Mg$_5$Co (space group P4/mmm, tetragonal) was studied in DFT (PBEsol), where its density of states N(E) averaged over approximately E$_F$ ± 0.2 eV equals 0.526 states/eV per atom, its ħω_p (directional average) equals 5.358 eV, its bare in-plane plasma frequency ω$_p$,ab equals 5.291 eV, its c-axis Drude plasma frequency equals 5.489 eV, its directionally averaged resistivity–mean free path product equals 12.61 10⁻¹⁶ Ω m² and its bulk resistivity × MFP, basal plane equals 13.45 10⁻¹⁶ Ω m².
WTa (space group Fd$\bar{3}$m, cubic) (on the lattice of WMo) was studied in r2SCAN+SOC, where its density of states N(E) averaged over approximately E$_F$ ± 0.2 eV equals 0.671 states/eV per atom.
Within r2SCAN meta-GGA, MgYPdRh (space group F$\bar{4}$3m, cubic) (on the lattice of MgYPdAu) (remark: doubtful: the average over energy may be far from the value at the Fermi level itself, and can even change the other way) is found to have a density of states N(E) averaged over approximately E$_F$ ± 0.2 eV of 0.469 states/eV per atom.
Within r2SCAN meta-GGA, Pb$_4$Sb$_2$O (space group I4/mmm, tetragonal) is found to have a density of states N(E) averaged over approximately E$_F$ ± 0.2 eV of 0.081 states/eV per atom.
Within r2SCAN meta-GGA, Mg$_6$Rh$_2$Pd (space group P$\bar{3}$m1, trigonal) is found to have a density of states N(E) averaged over approximately E$_F$ ± 0.2 eV of 0.260 states/eV per atom.
ordered In$_{0.5}$Al$_{0.5}$ (space group Pmmn, orthorhombic) was studied in DFT (PBEsol) (remark: doubtful), where its density of states N(E) averaged over approximately E$_F$ ± 0.2 eV equals 0.439 states/eV per atom and its mean Fermi velocity ⟨v$_F$⟩ equals 9.423 10⁵ m/s.
ZrNb$_2$Mo$_3$ (space group P4/mmm, tetragonal) (on the lattice of TiNb2Mo3) was studied in DFT (PBEsol), where its density of states N(E) averaged over approximately E$_F$ ± 0.2 eV equals 0.874 states/eV per atom, its ħω_p (directional average) equals 7.971 eV, its bare in-plane plasma frequency ω$_p$,ab equals 8.191 eV, its c-axis Drude plasma frequency equals 7.511 eV, its directionally averaged resistivity–mean free path product equals 6.017 10⁻¹⁶ Ω m² and its bulk resistivity × MFP, basal plane equals 5.731 10⁻¹⁶ Ω m².
Within r2SCAN meta-GGA, TaAl (space group Cmmm, orthorhombic) is found to have a density of states N(E) averaged over approximately E$_F$ ± 0.2 eV of 0.353 states/eV per atom, a mean Fermi velocity ⟨v$_F$⟩ of 6.100 10⁵ m/s, a ħω_p (directional average) of 5.310 eV and a directionally averaged resistivity–mean free path product of 13.60 10⁻¹⁶ Ω m².
Within LDA (VWN)+SOC, CaLaRh$_2$ (space group P4/mmm, tetragonal) (remark: doubtful) is found to have a density of states N(E) averaged over approximately E$_F$ ± 0.2 eV of 0.542 states/eV per atom and a mean Fermi velocity ⟨v$_F$⟩ of 4.221 10⁵ m/s.
Within MS2, PbGe (space group Imm2, orthorhombic) is found to have a density of states N(E) averaged over approximately E$_F$ ± 0.2 eV of 0.220 states/eV per atom.
Pd$_5$SnP (space group P4/mmm, tetragonal) was studied in HSE06 hybrid DFT, where its density of states N(E) averaged over approximately E$_F$ ± 0.2 eV equals 0.372 states/eV per atom.
Hf$_4$RuCo (space group I422, tetragonal) was studied in optB88-vdW, where its density of states N(E) averaged over approximately E$_F$ ± 0.2 eV equals 0.940 states/eV per atom.
Nb2V3Fe (space group R-3m) was studied in DFT (PBEsol), where its density of states N(E) averaged over approximately E$_F$ ± 0.2 eV equals 0.933 states/eV per atom, its arithmetic mean of the Voigt and Reuss shear moduli equals 77.93 GPa, its Hill-averaged Young's modulus equals 208.8 GPa, its elastic tensor component C$_{11}$ equals 313.2 GPa, its elastic tensor component C$_{12}$ equals 148.5 GPa and its elastic tensor component C$_{13}$ equals 178.4 GPa.
ZnPt$_2$In (space group Pmm2, orthorhombic) was studied in r2SCAN+SOC, where its density of states N(E) averaged over approximately E$_F$ ± 0.2 eV equals 0.263 states/eV per atom and its mean Fermi velocity ⟨v$_F$⟩ equals 10.57 10⁵ m/s.
WIr (space group P4/mmm, tetragonal) was studied in DFT (PBEsol), where its density of states N(E) averaged over approximately E$_F$ ± 0.2 eV equals 0.434 states/eV per atom, its mean Fermi velocity ⟨v$_F$⟩ equals 7.989 10⁵ m/s, its ħω_p (directional average) equals 7.383 eV, its bare in-plane plasma frequency ω$_p$,ab equals 7.648 eV, its c-axis Drude plasma frequency equals 6.821 eV and its directionally averaged resistivity–mean free path product equals 7.973 10⁻¹⁶ Ω m².
Within DFT (PBEsol), HfPdAl2 (space group P4/mmm) is found to have a density of states N(E) averaged over approximately E$_F$ ± 0.2 eV of 0.414 states/eV per atom, a mean Fermi velocity ⟨v$_F$⟩ of 6.138 10⁵ m/s, an arithmetic mean of the Voigt and Reuss shear moduli of 70.13 GPa, a Hill-averaged Young's modulus of 179.9 GPa, an elastic tensor component C$_{11}$ of 216.8 GPa and an elastic tensor component C$_{12}$ of 110.4 GPa.